1. Si3H8(ads) → SiH3SiHSiH3(ads) + H(ads) on Ti5Si3(0001) with mixed Si/Ti termination: RPBE//rev-vdW-DF2 (remark: the program warned about an electronic state; it probably has a faster way to split) E_a from the adsorbed reactant 0.29 eV, transition-state energy referenced to the vapour-phase reactant -1.18 eV